Calculated properties

We ran MACE-MPA-0 (machine-learned potential) on the (010) surface of Rh2Cu3Al5 in Cm (6.1 Å film) and found that its surface energy γ is 1.4 J/m^2. When a hR6-CaSi2(11-20) slab (5.8 Å film) is calculated with DFT (PBEsol), the surface energy γ is 0.9 J/m^2. When a chalcopyrite-type ZnSnP2(110) slab (8.0 Å film) is calculated with DFT (PBEsol), the surface energy γ is 0.8 J/m^2. When an Au2Cu(0001) slab in P-3m1 (19.9 Å film) is calculated with DFT (PBEsol), the surface energy γ is 0.8 J/m^2. When an Al4P2AsSb(11-20) slab in R3m (10.0 Å film) is calculated with PBE+D3(BJ) (remark: doubtful: it includes the strain energy of another functional's geometry), the surface energy γ is 0.9 J/m^2. We ran DFT (PBEsol) on an YSc4N5(110) slab in I4/mmm (6.9 Å film) and found that its surface energy γ is 1.2 J/m^2. When the (010) surface of Zn4S2SeTe in Cm (8.1 Å film) is calculated with DFT-LDA (remark: doubtful: it includes the strain energy of another functional's geometry), the surface energy γ is 0.5 J/m^2. When the (100) surface of BaSrCuO3 in C2/m (6.5 Å film) is calculated with MACE-MPA-0 (machine-learned potential), the surface energy γ is 0.4 J/m^2. We ran DFT-LDA on a Pb3Sn2Se2Te3(010) slab in Imm2 (12.5 Å film) (remark: doubtful: it includes the strain energy of another functional's geometry) and found that its surface energy γ is 0.3 J/m^2. When an orthorhombic Ta3N5(001) slab (15.4 Å film) is calculated with DFT (PBEsol), the surface energy γ is 1.9 J/m^2. We ran SevenNet-0 (machine-learned potential) on a Ni2GeSi(010) slab in P2_1/m (5.1 Å film) and found that its surface energy γ is 1.3 J/m^2. We ran DFT (PBEsol) on the (0001) surface of Li2AgP in P63/mmc (7.6 Å film) and found that its surface energy γ is 0.5 J/m^2. When a Na5LiC6(010) slab in Imm2 (6.1 Å film) is calculated with DFT (PBEsol), the surface energy γ is 0.4 J/m^2. When a PtBiTe(001) slab in P2_13 (6.8 Å film) is calculated with optB88-vdW (remark: doubtful: it includes the strain energy of another functional's geometry), the surface energy γ is 0.6 J/m^2. When the (11-20) surface of MgCdZn2S4 in P3m1 (7.8 Å film) is calculated with PET-OMat-S (machine-learned potential), the surface energy γ is 0.3 J/m^2. When a NaI(110) slab in Fm-3m (4.5 Å film) is calculated with DFT (PBEsol), the surface energy γ is 0.2 J/m^2.